crystal & case & method & remark & final-state Bader charge of F, including the core-hole charge [e] & number of electrons gained by the adsorbate on core-hole formation from Bader analysis, which overestimates the charge transfer \\
\hline
bare monoclinic HfO2(-111) & F atom (bonded to Cl, and to Hf of the surface; F-Cl 1.93 Å, F-surface Hf 2.20 Å) of intact adsorbed ClF3, coverage 0.76 per nm² & r²SCAN on r²SCAN+rVV10 geometries & at best metastable, as a reacted form is lower; less sure, as electrons probably drifted into a level that the hole pulls down & 0.02 & 0.33 \\